First-principles data

(1 0 0)-oriented orthorhombic Mg1 O2 Zn1 surface [Pmma], 6.4 Å film
functional: DFT (PBEsol)
E_vac − E_VBM: 5.2 eV